According to rev-vdW-DF2, HgPSeS2 in P-1 has an average volume per atom of 23.8 Å³/atom. According to DFT (r2SCAN), NaLa3Zn4I2 in R-3m has a total magnetic moment per atom of 0.00 μB per atom. At the DFT (r2SCAN) level, CuZn4P3 in Cm shows a ΔE_f of -0.17 eV per atom. According to r²SCAN+rVV10, Sc2Ta4O2Se11 in P-1 has an average volume per atom of 23.2 Å³/atom. According to r²SCAN+rVV10, CsNaSb2S4 in P2/c has a ΔE_f of -0.83 eV per atom. According to DFT (PBEsol), Zr6RuBi2 in P-62m has a ρ(300 K) for 8 nm × 8 nm wire of 69.2 uOhm cm. According to DFT (r2SCAN), CaYCdTl in F-43m has a r2SCAN resistivity of a square wire of width 8 nm at 300 K of 34.9 uOhm cm. According to DFT (r2SCAN), RbOsReO8 in I-4 has a mass density of 4.29 g/cm^3, a decomposition energy ΔE_d (compound minus competing phases) of 28 meV per atom and a cohesive energy of the solid of 5.11 eV per atom. According to DFT (r2SCAN), CuZnSeBr in Pmmn has an effective mass of electrons of 0.18 mₑ. At the PET-MAD, harmonic (on a structure that the potential relaxed and DFT didn't) level, ThPt4Pb in F-43m shows a minimum optical mode frequency at Γ from a machine-learning force field (MLFF, imaginary modes negative) of -39 1/cm, a maximum phonon frequency at Γ from a machine-learned interatomic potential (no NAC) of 215 1/cm, a minimum phonon frequency over cell-doubling q-points with a machine-learned interatomic potential (negative values denote imaginary frequencies) of -39 1/cm, a wavenumber of the largest imaginary mode from a machine-learned force field (written as negative, 0 if absent) of -39 1/cm and a highest phonon wavenumber calculated with a machine-learning force field of 215 1/cm. At the a calculation of effective masses (r²SCAN on HSE06's structure, without spin-orbit coupling) level, WMoTe3Se in Pm shows an electron effective mass in the lightest direction of 0.61 mₑ, a maximum directional electron effective mass of 1.92 mₑ, a conduction-band density of states effective mass of 1.38 mₑ, an interband spacing to the next-higher band at the electron band edge of 0.32 eV, a closest approach in energy of the next band to the lowest conduction band in the vicinity of the CBM of 0.29 eV and a ⟨m_h*⟩ of 0.97 mₑ. At the DFT (r2SCAN) level, HfTi2N3 in Immm shows an average volume per atom of 10.3 Å³/atom.